Simulation summary

1. cubic indium phosphide (F-43m), Na-for-In substitution, charge -1, spin 1/2, about C3v symmetry, nucleus: In with 4 P at 2.55 to 2.57 Å, 2.56 Å from the atom with the most spin, mean of 3 alike: r2SCAN on HSE06 geometries (remark: the isotropic part lacks core polarization; in a test radical the isotropic part was over 25% off the all-electron value) ¹¹⁵In isotropic hyperfine constant -83.4 MHz, b(¹¹⁵In) (A∥ = a + 2b) -3.51 MHz
2. zinc-blende gallium arsenide (F-43m), Pt-for-Ga substitution, charge 0, spin 3/2, about Td symmetry, nucleus: As with 4 Ga at 2.45 to 2.46 Å, 6.18 Å from the atom with the most spin, mean of 12 alike: r2SCAN on HSE06 geometries (remark: the ground state is unsure; the isotropic part lacks core polarization; in a test radical the isotropic part was over 25% off the all-electron value) isotropic hyperfine coupling to arsenic-75 16.3 MHz, b(⁷⁵As) (anisotropic hf term, A∥ = a + 2b) 3.95 MHz
3. NH3* dissociation to NH2* and H* on the Mo(321) surface at a Cp precoverage of 2.4 nm⁻², 1.67 nm² cell: harmonic transition-state theory on r2SCAN+rVV10//rev-vdW-DF2 (remark: the same calculation in rev-vdW-DF2 missed its lab check on clean surfaces' barriers; the layer has a lower arrangement that the search missed) log10(kf/s⁻¹) at 200 °C 7.1, log10(kf/s⁻¹) at 300 °C 8.1, log10(kf/s⁻¹) at 400 °C 8.8
4. OH-terminated GaN(0001) with H2O replacing OH on one in four of the top Ga atoms, C atom (in C3H9Si; bonded to 3 H and Si; one of 3 alike) of reacted SiMe3Cl (split into C3H10OSi (with OH from the slab, with no bond to the surface) and Cl (on Ga)), coverage 0.95 per nm²: r2SCAN on r2SCAN+rVV10 geometries (remark: the slab has an unscreened polarization field; the surface is metastable, as it has a lower form; other products may be lower) Bader effective charge of carbon in the ground state -0.72 e, C Bader charge (core-hole state, incl. hole charge) -1.41 e, extra electrons in the adsorbate's Bader volumes with the core hole relative to the ground state (overestimate of charge transfer) 0.10
5. breaking of the Si-O bond in a cluster model of SiO2, Si(OSiH3)(OH)2-OSiH3, on reaction with F⁻ in the aqueous phase, 1 further explicit water, etchant at 1 mol/L, associative path: LC-ωPBE-D3(BJ)/SMD//B3LYP-D4 (remark: this method missed its lab check; with so few waters the separated reactants lie too high, so the etchant seems too reactive) complexation free energy at 25 °C (reactant complex minus separated reactants) -13.5 kJ/mol, relative Gibbs energy of TS1 (Si-F formation, 25 °C, separated reactants taken as zero) 13.8 kJ/mol, ΔG of the adduct intermediate with respect to the separate reactants at 25 °C -7.1 kJ/mol, G(TS2) − G(separated reactants) for the Si–O bond-breaking step at 25 °C 40.3 kJ/mol, product-complex free energy at 25 °C, referenced to the free reactants 10.0 kJ/mol
6. chlorinated monoclinic HfO2(-111) with 2.3 terminal and 6.9 bridging Cl per nm², one impact of a neutral 15 eV Ar atom, incident along the normal, aimed at a point 0.1 Å from the middle of the widest gap between the top atoms, on a line that passes 0.14 Å from O 0.6 Å below the top and 1.89 Å from Hf 0.1 Å below the top, slab at 0 K: r2SCAN molecular dynamics (remark: not checked against measurements; one trajectory, not a mean) θf (scattered Ar, from normal) 3 degrees, angle between the incident and final velocities of the scattered Ar 177 degrees
7. ScAl (Pm-3m), one He atom captured by the Sc monovacancy, He next to 8 Al and 6 Sc: DFT (r2SCAN) (remark: rough, from a coarse k-mesh) defect relaxation volume -5.0 Å3
8. aqueous conversion of [Sc(H3SiO4)(OH)(H2O)4]⁺ (octahedral, singlet, ligand bound by 1 O, protonated at O ×3) to [Sc(H3SiO4)(OH)(H2O)5]⁺ (pentagonal bipyramidal, singlet, ligand bound by 1 O, protonated at O ×3), balanced by liquid water; ligand, in any protonation state: silicate: LC-ωPBE-D3(BJ)/SMD//B3LYP-D4 with no outer waters (remark: not checked against measurements; a structure keeps a stray imaginary mode) standard free energy change ΔG° at 25 °C 23.7 kJ/mol
9. acidic hydrolysis of Si(OH)2F-OH at the Si-O bond by H3O⁺ in aqueous solution, 3 further explicit waters, etchant at 1 mol/L, associative path: ωB97M-V/SMD//B3LYP-D4 (remark: this method missed its lab check; the change with temperature is unreliable; probably too high, as the hydronium must stay beside the bond) free energy of activation ΔG_act (80 °C, max. rise from reactants or any prior minimum) 73.7 kJ/mol, log10 of the reaction rate per bond in 1/s from the Eyring equation at 80 °C with 1 M etchant 2.0, free energy of activation ΔG_act (160 °C, max. rise from reactants or any prior minimum) 90.2 kJ/mol, log10 of the reaction rate per bond in 1/s from the Eyring equation at 160 °C with 1 M etchant 2.1
10. (B, F) co-doped anatase TiO2 (1 B_Ti + 1 F_O in 16 f.u.), lowest arrangement found, stress-free, space group P1, the ideal anatase cell's axes a ≤ b, single domain at 0 K and fixed strain: DFT-LDA (remark: the same calculation in r2SCAN+rVV10 missed its lab check; the cell is polar, so this may be a frozen ferroelectric's response) isotropic average of the static dielectric tensor 39.4, static εr (E ∥ a) 48.7, b-axis static dielectric constant 44.0, c-axis static dielectric constant 25.4
11. In-Ga-O in the amorphous phase (In:Ga at. ratio 1:1), O atom (bonded to 2 In and 1 Ga; 2.69 Å from the defect) at an O vacancy holding one H (charge -1; as H on metal; the missing O was bonded to 2 In and 1 Ga; nearest metals Ga at 1.9 Å, In at 2.3 Å, In at 2.5 Å, In at 3.6 Å and Ga at 3.7 Å): LAK on r2SCAN geometries (remark: such values missed their lab check; a learned potential made the glass; it may ionize in a larger cell; metals trap two of the electrons, and in HSE06 such forms are almost never as stable as charge +1) C_Q(¹⁷O) 5.66 MHz
12. h-BN (P63/mmc), N on B's site next to interstitial H, at the measured lattice, charge -2, spin 1/2, about C1 symmetry, nucleus: B with 4 N at 1.53 to 1.56 Å, 1.56 Å from the atom with the most spin: r2SCAN on HSE06 geometries (remark: in a test radical the isotropic part was over 25% off the all-electron value) ¹¹B Fermi contact term A_iso -14.8 MHz, axial part b of the boron-11 hyperfine tensor (where A∥ = a + 2b) 1.83 MHz
13. cubic boron arsenide, As vacancy, net spin 1 μB at charge 0 and 0 μB at charge -1: DD-r2SCAN (remark: the same atoms are lower as another defect; the spin is unsure; may be a broken-symmetry spin state) generalised configuration coordinate offset ΔQ between the 0 and -1 charge states 0.81 amu^½ Å, maximum atomic displacement between charge states 0 and -1 0.05 Å
14. zinc-blende silicon carbide, Fe-for-Si substitution, charge +2, 2 unpaired electrons, no free-carrier scattering, 1e20 defects/cm³: HSE06 (partly with r2SCAN force constants) + T-matrix and Boltzmann transport (remark: the same calculation in r2SCAN missed its lab check on dopants that give free carriers; the defect's scattering is probably a little low; leaves out scattering by the defect's spin or reorientation; may not be converged in the phonon mesh; from a small supercell, whose images affect the defect strongly) κL (300 K, boundary MFP 20 nm) 29.5 W m-1 K-1, κL (300 K, boundary MFP 100 nm) 63.8 W m-1 K-1, κL (300 K, boundary MFP 1000 nm) 116 W m-1 K-1
15. non-centrosymmetric orthorhombic Pca21 ZrO2 with Se on 1.56% of the anion positions, stress-free, Zr32O63Se cell, lowest unconstrained path found for polarization reversal in 32 formula units: DFT (r2SCAN) (remark: not checked against measurements) ΔEsw (switching barrier) 38.3 meV per formula unit
16. α-quartz germanium dioxide (P3121), Be-for-Ge substitution: hybrid DFT (HSE06) (remark: not converged with the cell's size; a charge may not be stable; the carriers may be the host's own; the host's gap may be too narrow) (3+/4+) level relative to the valence band maximum 0.09 eV, (3+/4+) level's depth below the conduction band minimum 5.50 eV
17. Si(111), with one OH on each top Si atom, reaction O-H* + AlMe3 → O-AlMe2* + CH4 (first ligand exchange), 1.15 nm² cell: RPBE//r2SCAN+rVV10 (remark: not checked against measurements; includes a rearrangement after desorption) desorption energy of the gaseous byproduct -0.27 eV
18. monoclinic ZrO2 (P21/c), Ir on Zr's site, charge +2, spin 3/2, about C1 symmetry, nucleus: Zr with 7 O at 2.04 to 2.25 Å, 3.23 Å from the atom with the most spin: hybrid DFT (HSE06) site spin magnetisation (Voronoi-cell integration) 0.000 electrons, integrated s spin density inside the atomic PAW sphere 0.002 electrons, p-projected spin magnetization within the atom's PAW sphere 0.001 electrons, integrated d spin density inside the atomic PAW sphere -0.002 electrons
19. Si dangling bond (backed by two Si and one O) with Al in place of the Si near the interface of HfO2/SiO2 on Si(001), 0.5 Å into the Si from interface 4, the lower (001) face of Si against SiO2: hybrid DFT (HSE06) (remark: one site in one model; a hybrid's energy for a metal is a doubtful reference; not checked against measurements) passivation reaction energy (negative if exothermic) exchanging atoms with fcc Al and Si (Fermi level at mid-gap of Si) -0.70 eV
20. ligand-exchange equilibrium [Zr(OH)2(H2O)6]²⁺ + C7H6O3 ⇌ [Zr(C7H4O3)(H2O)6]²⁺ + 2 H2O in water, ligand, in any protonation state: salicylate: r2SCAN-D4/SMD//B3LYP-D4 with 12 explicit outer waters (remark: not checked against measurements, and ωB97M-V/SMD's mean absolute error on binding constants is 2.5 log units) logarithmic equilibrium constant log K at 25 °C 8.3
21. hafnon (hafnium silicate), Al-for-Si substitution adjacent to an Y-for-Hf substitution, charge -1, spin 1/2, about Cs symmetry, nucleus: O with 1 Si at 1.63 Å and 2 Hf at 2.11 to 2.29 Å, 2.73 Å from the atom with the most spin, mean of 2 alike: PBEsol on HSE06 geometries ¹⁷O isotropic hyperfine coupling constant -3.54 MHz, electron–nuclear dipolar coupling constant T for ¹⁷O (A∥ = A_iso + 2T) -7.57 MHz, CQ(¹⁷O) 2.44 MHz, site spin magnetisation (Voronoi-cell integration) 0.046 electrons
22. alpha-alumina (R-3c), Ca-for-Al substitution adjacent to a N-for-O substitution, charge -1, spin 1/2, about C1 symmetry, nucleus: Ca with 5 O at 2.07 to 2.29 Å and 1 N at 2.31 Å, part of the defect, 2.31 Å from the atom with the most spin: hybrid DFT (HSE06) (remark: the isotropic part lacks core polarization) smallest-magnitude principal value of the ⁴³Ca hyperfine tensor -12.3 MHz, Ca-43 hyperfine principal value with the intermediate modulus -12.3 MHz, principal ⁴³Ca hyperfine coupling largest in magnitude -25.6 MHz
23. Si-Cl bond cleavage in Si(SiH3)3-Cl (cluster model of halogen-etched Si) by aqueous OH⁻, no further explicit waters, etchant at 1 mol/L, direct path with no adduct: r2SCAN-D4/SMD//B3LYP-D4 (remark: this method missed its lab check; no saddle was found, so a constrained structure stands in for it; with so few waters the separated reactants lie too high, so the etchant seems too reactive) transition-state free energy relative to infinitely separated reactants at 25 °C (Si–O bond forms as Si–Cl bond breaks) 17.6 kJ/mol
24. amorphous InGaZnO_x (In/Ga/Zn molar ratio 2/1/3), Zn atom (bonded to 4 O; 2.40 Å from the defect) at interstitial H (charge -1; as a hydroxyl; nearest metals Zn at 2.4 Å, Ga at 2.5 Å, Ga at 2.5 Å, Ga at 2.6 Å and Zn at 3.3 Å): LAK on r2SCAN geometries (remark: such values missed their lab check; a learned potential made the glass; metals trap two of the electrons, and in HSE06 such forms are almost never as stable as charge +1; includes a lasting rearrangement of the glass) ⁶⁷Zn C_Q 39.7 MHz
25. β-Ga2O3 (C2/m), Al on Ga's site next to Ca on Ga's site, charge +1, spin 1, on the Ga site with 6 O at a mean 2.00 Å and the Ga site with 6 O at a mean 2.00 Å, about C1 symmetry: DD-PBE0 on HSE06 geometries total spin population on the Al atoms -0.01 electrons, total spin population on the Ca atoms 0.00 electrons, total spin population on the Ga atoms -0.02 electrons, total spin population on the O atoms 2.04 electrons
26. amorphous InGaZnO_x (In/Ga/Zn molar ratio 2/3/1), O atom (neighbours Ga at 1.88 Å (which has 5 O), Ga at 1.88 Å (4 O), In at 2.15 Å (6 O), Zn at 2.33 Å (5 O)), defect-free, quenched sample 6, 1 eV broadening, energy scale calibrated to ZnO's measured peak: LAK with a full core hole on r2SCAN geometries (remark: not checked against measurements; a learned potential made the glass) O K-edge σ_abs at peak 1 of 2 1.86 Mb, oxygen K-edge photoabsorption cross section at peak 2 of 2 0.76 Mb
27. Ga-Zn-O in the amorphous phase (Ga:Zn at. ratio 2:1), O atom (bonded to 1 Ga and 2 Zn; 3.18 Å from the defect) at an O vacancy holding two H (charge +2; as one H on metal and a hydroxyl; the missing O was bonded to 2 Ga and 1 Zn; nearest metals Zn at 1.7 Å, Ga at 1.8 Å, Ga at 3.1 Å, Ga at 3.3 Å and Ga at 3.3 Å): DFT (r2SCAN) (remark: such values missed their lab check; a learned potential made the glass; includes a lasting rearrangement of the glass) C_Q(¹⁷O) -3.57 MHz, EFG tensor asymmetry 0.89
28. (101)-oriented alpha-cristobalite SiO2 with 4.9 Q3 Si-OH surface sites per nm², band of the bend of OH bonded to Si (the higher in wavenumber of 2 such; one mode per cell) at the reacting site after the step Ru(chd)(CO)3 → Ru(chd)(CO)2* + CO (chd = 1,3-cyclohexadiene), 1.6 nm² cell: rev-vdW-DF2 (remark: such values missed their lab check in r2SCAN+rVV10; the product may have lower forms) harm. freq. 972 cm-1
29. additional C atom in a-MoN, in one cell, at the highest saddle of the easiest endless path, with nearby atoms N 1.95, N 1.97, Mo 2.01, Mo 2.10, Mo 2.15 Å away, without zero-point energy: DFT (r2SCAN) (remark: not checked against measurements; for H in metallic glasses such barriers are mostly above the measured ones; a learned potential made the glass) solution energy plus diffusion barrier per atom, from diamond 3.46 eV
30. one additional W atom in an amorphous SiOₓ network with x = 1.5, charge 0, mean over cells: DFT (r2SCAN) (remark: the glass is a bond-switching model; an electronic state is unsure) transition-state total magnetic moment for migration 1 Bohr magnetons, shortest interatomic distance to W at the migration transition state 1.85 Å, E_strain of the glass (transition state of migration) 6.73 eV
31. the reaction Al(N(CH3)2)(iPr-amd)* → Al(N(CH3)2)* + iPr-amd* on Al/Cu-terminated η2-CuAl(001) (axes b < c < a), iPr-amd: N,N'-diisopropylacetamidinate: RPBE//rev-vdW-DF2 (remark: the barrier may be too low, as DFT didn't follow the whole path; DFT didn't follow the whole path) transition-state energy relative to the adsorbed reactant 1.38 eV
32. amorphous InGaZnO_x (In/Ga/Zn molar ratio 10/1/1), O atom (bonded to 3 In and 1 Zn; 3.60 Å from the defect) at an O vacancy (charge 0; the missing O was bonded to 2 Ga and 1 Zn; nearest metals Ga at 1.5 Å, Ga at 1.7 Å, Zn at 2.1 Å, Ga at 3.2 Å and In at 3.5 Å): HSE06 on r2SCAN geometries (remark: such values missed their lab check; a learned potential made the glass; it may ionize in a larger cell) C_Q(¹⁷O) -1.49 MHz